Simulation summary

According to r2SCAN meta-GGA, triclinic V8O19 in P1 has a mean atomic volume of 11.3 Å^3/atom. According to the RPA on a reaction (on r2SCAN's orbitals, with some energies from r2SCAN), monoclinic BeMnF6 in C2 (remark: with the correction of another form of a product) has a mean discharge potential against lithium with a lower cut-off of 1.5 V from the random-phase approximation (RPA) of 3.51 V. At the r2SCAN meta-GGA level, monoclinic TiTaN3 in C2/m shows a total magnetic moment per atom of 0.00 μB per atom. At the r2SCAN meta-GGA level, tetragonal Sm2MoMn3Si4 in P-4m2 shows a calculated density of 6.37 g/cm3, a formation energy with respect to competing phases of 10 meV/atom and a density of states at the Fermi level of 0.63 per eV per atom. At the r2SCAN meta-GGA level, monoclinic SrInRhO4 in P2/c shows a theoretical bandgap of 2.14 eV. According to r2SCAN meta-GGA, monoclinic GaZrO3 in P21/c (no spin) has a mean atomic volume of 12.5 Å^3/atom. According to r2SCAN meta-GGA, monoclinic Y2CuC in C2/m (no spin) has a calculated density of 5.31 g/cm3, a cohesive energy of the solid of 5.22 eV per atom and a density of states at the Fermi level of 0.607 per eV per atom. At the r2SCAN+U level, monoclinic CuMgSnVO6 in P21/c shows a total magnetic moment per atom of 0.00 μB per atom. According to r2SCAN+rVV10, CuHfSnO5 in P212121 has a mean atomic volume of 12.0 Å^3/atom. According to r2SCAN meta-GGA, orthorhombic InAlN2 in Pmc21 has a total magnetic moment per atom of 0.00 μB per atom. According to r2SCAN meta-GGA, trigonal MgFe3AlZrO9 in P3c1 has a total magnetic moment per atom of 0.00 μB per atom. According to r2SCAN meta-GGA, rhombohedral Ca3Ru in R-3m has a total magnetic moment per atom of 0.00 μB per atom. According to r2SCAN meta-GGA, tetragonal Hf5Mo2Co8Al5 in I4/mmm has a mean atomic volume of 14.3 Å^3/atom. At the AFQMC on the volume (with the RPA's size correction) level, KSrGeNbO6 in P4/nmm shows an auxiliary-field QMC bulk modulus B of 191 GPa, an AFQMC equilibrium volume of 11.71 Å^3/atom and an auxiliary-field quantum Monte Carlo correction to the volume of -0.7 %. According to r2SCAN meta-GGA, Sc12Ti3Fe5Ni3Be in R3m has a G of 39 GPa and a modulus of elasticity of 101 GPa. According to r2SCAN+rVV10, orthorhombic GaHfF7 in Pmna has a mean atomic volume of 11.6 Å^3/atom. According to r2SCAN meta-GGA, orthorhombic Zr2TaBC2 in Cmcm has a mean atomic volume of 12.6 Å^3/atom. According to r2SCAN+rVV10, orthorhombic CuTiSbS4 in Imma has a mean atomic volume of 19.7 Å^3/atom. According to HSE06 hybrid DFT, K3LiGe4 in Pnma has a theoretical lowest direct bandgap of 1.70 eV and a theoretical band gap with SOC of 1.70 eV. At the r2SCAN meta-GGA level, RuB3 in P21/m shows a calculated density of 6.61 g/cm3, a formation energy with respect to competing phases of 95 meV/atom, a cohesive energy of the solid of 6.36 eV per atom and a density of states at the Fermi level of 0.27 per eV per atom. At the r2SCAN+U+rVV10 level, orthorhombic Ta2MoO7 in Pnna shows an enthalpy of formation of -2.80 eV per atom. According to r2SCAN meta-GGA, monoclinic Ba2SrGe2 in Pm (no spin) has a calculated density of 4.79 g/cm3, a cohesive energy of the solid of 3.36 eV per atom and a density of states at the Fermi level of 0.147 per eV per atom. At the r2SCAN meta-GGA level, tetragonal Nb5N4 in I4/mmm shows a calculated density of 7.91 g/cm3, a formation energy with respect to competing phases of 145 meV/atom, a cohesive energy of the solid of 6.80 eV per atom and a density of states at the Fermi level of 0.48 per eV per atom. According to B3LYP, perovskite cerium tantalum nitride in Pnma has a theoretical bandgap of 1.55 eV.